Computed values

Crystal & Symmetry & System & Functional & Remark & Result \\
\hline
K2CoF2Br2 & C2/m & (001) biaxial strain, ε∥ = +2%, ε⊥ = 0 & optB88-vdW & - & maximum site-projected spin moment 2.562 μ_B \\
orthorhombic CuGeO3 & Pmma & -0.5% uniaxial strain along [010] & HSE06+D3(BJ) & not the ground state & maximum site-projected spin moment 0.776 μ_B; strain energy 0.311 meV atom⁻¹; uniaxial stress (+ tensile, − compressive) -1.690 GPa \\